DFT results

r2SCAN, with independent particles predicts that tetragonal Ca4Nd2Pb2CO (space group No. 123) (gap: HSE06, wavelength: 359, period: 100, width: 30, height: 150) has a film refractive index at 359 nm of 2.89 and a k_film(359 nm) of 2.55.